Crystal & Symmetry & System & measured & Theory & Remark & Result \\
\hline
lithium calcium arsenide LiCaAs & - & (001) film, about 8 Å thick & - & PBEsol+D3 & - & E$_{vac}$ − E$_{CBM}$ 1.9 eV \\
ordered Mg$_{0.75}$Zn$_{0.25}$CN$_{2}$ & C2, #5 & - & - & DFT-r2SCAN & - & volume 14 Å^3/atom \\
cesium mercury tin sulfide Cs$_{2}$Hg$_{3}$Sn$_{2}$S$_{8}$ & P-1, #2 & Ga substituting for Hg (Ga$_{Hg}$) (3-fold site), 1 in 6 & - & DFT-r2SCAN & - & energy of substitution -0.5 eV \\
lanthanum nickel ruthenium germanide LaNiRuGe$_{2}$ & I-4m2, #119 & (100) surface, 10.2 Å film & - & DFT-PBEsol & - & γ$_{surf}$ 1.6 J m-2 \\
intermetallic IrAg$_{2}$CuAl$_{4}$(11-20) slab & P3m1, #156 & 4.2 Å film & - & r2SCAN+SOC & doubtful: it includes the strain energy of another functional's geometry & γ$_{surf}$ 1.3 J m-2 \\
NiAs-type ZrTe & P63/mmc & - & a = 3.953, c = 6.647 Å (NiAs type) & DFT-r2SCAN & - & lattice parameter a 3.758 angstrom; unit-cell parameter c 7.886 angstrom; calculated density 7.533 g/cc; average nearest-neighbour interatomic distance 2.932 angstrom; Te–neighbour distance averaged over the 6 closest atoms 2.932 angstrom \\
cesium lithium yttrium bromide CsLi$_{2}$YBr$_{6}$ & P1, #1 & neutral vacancy on the Br sublattice (V$_{Br}$) (site 6 of 6), 30-atom cell & - & DD-r2SCANH & - & theoretical largest eigenvalue gap in the neighborhood of the Fermi level 4.393 eV; theoretical gap between the highest occupied and lowest unoccupied levels 2.681 eV; total spin magnetic moment of the cell 1 Bohr magnetons; largest on-site spin moment 0.165 Bohr magnetons \\
GeSc$_{2}$Te$_{4}$ & P-1, #2 & - & - & HSE03+SOC & - & theoretical minimum direct energy gap 0.948 eV \\
CdRh2O4 & I41/amd & Ir substituting for Rh, 1 in 8 & - & DFT-r2SCAN & - & lattice parameter a 6.244 angstrom; unit-cell parameter c 8.830 angstrom; average distance from the dopant site to its 6 nearest neighbors 2.074 angstrom; volume change per atom 0.515 % \\
intermetallic TaV$_{2}$W$_{3}$(101) slab & P4/mmm, #123 & 11.8 Å film & - & DFT-PBEsol & - & γ$_{surf}$ 3.4 J m-2 \\
AsGa$_{3}$P$_{2}$ & P6$_{3}$mc, #186 & Hg substituting for Ga (Hg$_{Ga}$) (next to 1 As and 3 P), 1 in 24 & - & DFT-HSE06 & doubtful: it includes the strain energy of another functional's geometry & energy of substitution 2.1 eV \\
intermetallic RuNi$_{2}$Cu(110) slab & P4/mmm, #123 & 5.4 Å film & - & BEEF-vdW & - & DOS near E$_{F}$ (about ±0.2 eV) 1.340 states/eV per atom \\
intermetallic Ta$_{3}$CuAu$_{2}$Zn$_{6}$ & Cmmm, #65 & - & - & DFT-PBEsol & - & volume 15 Å^3/atom \\
Br$_{2}$FKSn & P2$_{1}$/m, #11 & sheet, 1 layer & - & r2SCAN+D3(BJ) & - & hole effective mass (harmonic mean over directions) 1.190 m_e \\
Pt$_{3}$SSe$_{7}$Ti & Cm, #8 & neutral vacancy on the Se sublattice (V$_{Se}$) (site 3 of 7), 24-atom cell, from the pure elements & - & r2SCAN+D3(BJ) & - & defect formation enthalpy ΔH$_{f}$ 2.0 eV \\
intermetallic FeCoNi$_{3}$(100) slab & I4mm, #107 & 4.9 Å film & - & DFT-r2SCAN & doubtful: the cells may differ in a second way, such as a distortion that only some of them made, so their differences needn't come from the stated change & γ$_{surf}$ 2.5 J m-2 \\